DFT results

An O atom (neighbours Zn at 1.91 Å (which has 3 O), Zn at 2.06 Å (4 O), In at 2.11 Å (6 O), In at 2.17 Å (6 O); 3.09 Å from the defect) at an O vacancy with one H 2.8 Å away (charge 0; as H on metal; the missing O was bonded to 1 Ga and 3 Zn; the metals nearest to the vacant site are Zn at 1.9 Å, In at 2.2 Å, Zn at 2.6 Å, Zn at 2.7 Å and Zn at 3.1 Å) in melt-quenched amorphous InGaZnO4 (quench rate 3 K/ps) was studied in HSE06 on r2SCAN geometries (remark: a learned potential made the glass; it may ionize in a larger cell; this form is never the stable one in HSE06), where its site-projected s spin magnetisation (PAW sphere) equals 0.006 electrons and its p-projected spin density integrated over the atomic PAW sphere equals 0.032 electrons.